Calculated properties

| compound | space group | system | method | mean density of states in a window of roughly ±0.4 eV centred on E<sub>F</sub> [states/eV per atom] |
|---|---|---|---|---|
| A15 Ta<sub>3</sub>Sn | - | Cr at the Ta position, 1-in-24 replacement | DFT (PBEsol) | 0.976 |
| cubic UV<sub>2</sub> | No. 227 | - | r2SCAN meta-GGA | 1.618 |
| hexagonal W<sub>2</sub>TiMoTe<sub>8</sub> | No. 187 | - | rVV10 | 0.313 |
| tetragonal NbPd<sub>14</sub>Ag | No. 123 | Zn at the Pd position (site 1 of 5), 1-in-28 replacement | DFT-LDA | 1.048 |